{"compound": "ordered AuGa₀.₂₅Al₀.₇₅", "space_group": "P4/mmm", "method": "rev-vdW-DF2", "density of states within about 0.2 eV of the Fermi level [states/eV per atom]": 0.354}
{"compound": "Sc₂GeMoO₈", "space_group": "I4̄", "method": "DFT-r2SCAN", "formation energy [eV per atom]": -2.79}
{"compound": "CaMg₃O₄", "space_group": "Cmmm", "method": "DFT-HSE06", "calculated band gap [eV]": 5.83}
{"compound": "LuIrSi₃", "space_group": "I4mm", "method": "PET-OMat-S (machine-learned potential)", "formation energy [eV per atom]": -0.71}
{"compound": "LaPdMnGe₂", "space_group": "I4̄m2", "method": "MACE-MPA-0 (machine-learned potential)", "remark": "without LO-TO splitting", "highest zone-center phonon [cm⁻¹]": 201}
{"compound": "Sn₃Se₄Te₂", "space_group": "P3m1", "method": "optPBE-vdW", "formation energy [eV per atom]": -0.23}
{"compound": "TiRu₂Ni", "space_group": "P4/mmm", "method": "DFT-PBEsol", "formation energy [eV per atom]": -0.30}
{"compound": "ordered Cd₀.₂₅Hg₀.₇₅S", "space_group": "P4̄3m", "system": "fixed MgHg₃S₄ cell", "method": "DFT-HSE06", "mean distance to the nearest neighbour [Å]": 2.530, "mean distance from the Cd site to its 4 nearest neighbours [Å]": 2.524}